First-principles data

Q: What does DFT (PBEsol) give for ScInGa3AlN6 (Cm, no. 8)?
A: The average distance from In to its 4 nearest neighbors is 2.122 angstrom and the average distance from Sc to its 4 nearest neighbors is 2.052 angstrom.

Q: What does DFT (PBEsol) give for In2GaAl2As5 (indium gallium aluminum arsenide) (Cm, no. 8)?
A: The average distance from In to its 4 nearest neighbors is 2.616 angstrom.

Task: estimate the DFT (PBEsol) result for InBGa4Al6Sb12 (Cm).
Answer: average distance from In to its 4 nearest neighbors 2.784 angstrom and average distance from B to its 4 nearest neighbors 2.334 angstrom

Q: What does DFT (PBEsol) give for AlInN2 (aluminum indium nitride) (Cm, no. 8)?
A: The average distance from In to its 4 nearest neighbors is 2.157 angstrom.

Q: What does DFT (PBE) give for In2Y3Al3N8 (indium yttrium aluminum nitride) (Pm, no. 6)?
A: The average distance from In to its 4 nearest neighbors is 2.181 angstrom.

Task: estimate the DFT (PBE) result for In2GaAl2Sb5 (indium gallium aluminum antimonide) (Cm, no. 8).
Answer: average distance from In to its 4 nearest neighbors 2.852 angstrom and average distance from Ga to its 4 nearest neighbors 2.710 angstrom

Task: estimate the DFT (r2SCAN) result for In5GaAs2P4 (P1, no. 1).
Answer: average distance from In to its 4 nearest neighbors 2.583 angstrom

Task: estimate the DFT (PBEsol) result for Al3In9S14 (Pm).
Answer: average distance from In to its 4 nearest neighbors 2.676 angstrom and average distance from Al to its 4 nearest neighbors 2.431 angstrom

Q: What does DFT (r2SCAN) give for AlIn5PAs5 (Pm, no. 6)?
A: The average distance from In to its 4 nearest neighbors is 2.624 angstrom and the average distance from Al to its 4 nearest neighbors is 2.479 angstrom.

Q: What does DFT (PBE) give for In2Al5PAs6 (Cm, no. 8)?
A: The average distance from In to its 4 nearest neighbors is 2.640 angstrom.

Task: estimate the DFT (r2SCAN) result for AlIn2Ga3P6 (Cm).
Answer: average distance from In to its 4 nearest neighbors 2.593 angstrom and average distance from Al to its 4 nearest neighbors 2.434 angstrom

Task: estimate the DFT (PBEsol) result for AlInGa4As6 (aluminum indium gallium arsenide) (Cm, no. 8).
Answer: average distance from In to its 4 nearest neighbors 2.604 angstrom and average distance from Al to its 4 nearest neighbors 2.467 angstrom

Q: What does DFT (PBE) give for AlIn3P2As2 (Pm)?
A: The average distance from In to its 4 nearest neighbors is 2.614 angstrom and the average distance from Al to its 4 nearest neighbors is 2.482 angstrom.

Task: estimate the DFT (PBE) result for InSbY3Al3N8 (Pm).
Answer: average distance from In to its 4 nearest neighbors 2.187 angstrom and average distance from Sb to its 4 nearest neighbors 2.342 angstrom

Q: What does DFT (PBE) give for Al2In2GaP5 (aluminum indium gallium phosphide) (Pm, no. 6)?
A: The average distance from In to its 4 nearest neighbors is 2.548 angstrom and the average distance from Al to its 4 nearest neighbors is 2.396 angstrom.

Task: estimate the DFT (PBE) result for InAlO3 (indium aluminum oxide) (Cm, no. 8).
Answer: average distance from In to its 4 nearest neighbors 2.105 angstrom

Task: estimate the DFT (PBE) result for Al3InO6 (aluminum indium oxide) (Cm, no. 8).
Answer: average distance from In to its 4 nearest neighbors 2.141 angstrom and average distance from Al to its 4 nearest neighbors 1.846 angstrom

Q: What does DFT (PBE) give for Al7InGa2P10 (aluminum indium gallium phosphide) (Pm, no. 6)?
A: The average distance from In to its 4 nearest neighbors is 2.524 angstrom and the average distance from Al to its 4 nearest neighbors is 2.389 angstrom.

Task: estimate the DFT (PBEsol) result for YInGaAlN4 (Cm).
Answer: average distance from In to its 4 nearest neighbors 2.137 angstrom and average distance from Y to its 4 nearest neighbors 2.182 angstrom

Q: What does DFT (LDA) give for In3AlN4 (indium aluminum nitride) (Cm, no. 8)?
A: The average distance from In to its 4 nearest neighbors is 2.128 angstrom.

Q: What does DFT (PBEsol) give for AlInGa2O6 (aluminum indium gallium oxide) (Cm, no. 8)?
A: The average distance from In to its 4 nearest neighbors is 2.006 angstrom and the average distance from Al to its 4 nearest neighbors is 1.906 angstrom.

Task: estimate the DFT (PBEsol) result for ScInGa2N4 (scandium indium gallium nitride) (Pm, no. 6).
Answer: average distance from In to its 4 nearest neighbors 2.142 angstrom and average distance from Sc to its 4 nearest neighbors 2.083 angstrom

Task: estimate the DFT (PBE) result for Y2Ga2AlInN6 (P1, no. 1).
Answer: average distance from In to its 4 nearest neighbors 2.166 angstrom

Q: What does DFT (r2SCAN) give for Al2In2P2AsSb (Pm, no. 6)?
A: The average distance from In to its 4 nearest neighbors is 2.631 angstrom and the average distance from Al to its 4 nearest neighbors is 2.491 angstrom.